{"formula": "amorphous InGaZnO4 of low density (4.75 g/cm³)", "case": "Ga atom (neighbours O at 1.90, 1.91, 1.95, 2.06 and 2.15 Å; nearest metal In at 3.11 Å; 2.55 Å from the defect) at interstitial H (charge +1; as a hydroxyl; nearest metals Zn at 2.5 Å, Ga at 2.6 Å, Zn at 2.6 Å, In at 2.6 Å and In at 2.8 Å)", "xc": "HSE06 on r²SCAN geometries", "remark": "such values missed their lab check; a learned potential made the glass", "quadrupole interaction constant C_Q of the ⁷¹Ga nucleus [MHz]": 15.8, "electric field gradient asymmetry parameter": 0.28}